{"compound": "ZrNbC2", "space_group": "R-3m", "system": "(11-20) face, 4.9 Å thick film", "method": "PBE", "workfunction [eV]": 3.66}
{"compound": "Hg7Se2Te5", "space_group": "Cm", "method": "LDA", "ΔE_f [eV atom⁻¹]": -0.15}
{"compound": "B2NAs", "space_group": "P3m1", "method": "PET-OMat-S (machine-learned potential)", "volume per atom [Å3/atom]": 9.9}
{"compound": "HfZr3O8", "space_group": "P-4m2", "system": "Nb at the Zr position (Nb_Zr) (site 1 of 2), 1-in-12 replacement", "method": "PBEsol0", "calculated largest gap near E_F [eV]": 3.275, "calculated electronic gap between occupied and empty levels [eV]": 2.417, "net μ_spin per cell [Bohr magnetons]": 1, "largest atomic spin magnetic moment [Bohr magnetons]": 0.474}
{"compound": "PdNiGe2", "space_group": "Pmn21", "system": "(100) surface, 3.6 Å film", "method": "PBEsol", "N(E) within ~0.2 eV of E_F [states/eV per atom]": 0.573}
{"compound": "ZnAl2", "space_group": "Immm", "method": "PBEsol", "unit-cell parameter a [angstrom]": 2.815, "unit cell dimension b [angstrom]": 3.953, "c lattice constant [angstrom]": 8.469}
{"compound": "Ti3MoSi8", "space_group": "Imm2", "system": "neutral missing Ti atom (V_Ti) (site 2 of 2), 36-atom supercell, referenced to the pure elements", "method": "r2SCAN", "remark": "doubtful: it includes the strain energy of another functional's geometry", "formation enthalpy [eV]": 2.41}
{"compound": "NbSTe", "space_group": "R3m", "system": "sheet, 2 monolayers", "method": "PBE+D3(BJ)", "cleavage energy E_cl [J/m²]": 0.68}
{"compound": "Ti4Al2CN", "space_group": "P-3m1", "system": "Sn at the Al position (Sn_Al), 1-in-8 replacement", "method": "PBEsol", "substitution energy [eV]": -0.29}
{"compound": "CdZnSSe", "space_group": "P3m1", "system": "neutral interstitial H atom (H_i), 36-atom host supercell", "method": "r2SCAN", "remark": "doubtful: the moment doesn't fit the electron count, so bands are partly filled on this k-mesh", "net μ_spin per cell [Bohr magnetons]": 0.778, "largest atomic spin magnetic moment [Bohr magnetons]": 0.103}
{"compound": "wurtzite aluminum nitride", "space_group": "P63mc", "system": "C at the N position (C_N), doped at 1 in 24, biaxially strained by +2.4% in the (0001) plane", "method": "SevenNet-l3i5+D3(BJ) (machine-learned potential)", "substitution energy [eV]": 4.46}
{"compound": "SnSiO4", "space_group": "C2221", "system": "P at the O position (P_O) (site 1 of 2), 1-in-16 replacement", "method": "PBE", "substitution energy [eV]": 4.47}
{"compound": "wurtzite InSb", "space_group": "P63mc", "system": "(11-20) surface, 7.0 Å film", "method": "LDA", "remark": "doubtful: it includes the strain energy of another functional's geometry", "surface energy per unit area [J/m²]": 0.50}
{"compound": "Heusler LiIrGa2", "system": "(110) face, 10.6 Å thick film", "method": "PBEsol", "workfunction [eV]": 4.39}
{"compound": "PdIn", "space_group": "Pm-3m", "system": "(110) surface, 13.8 Å film", "method": "optB86b-vdW", "workfunction [eV]": 4.70}
{"compound": "copper gallium oxide (CuGaO2)", "system": "F at the O position (F_O) (site 3 of 4) in a sheet, dopant: F, 6.25%", "method": "PBEsol", "remark": "doubtful", "workfunction [eV]": 4.71}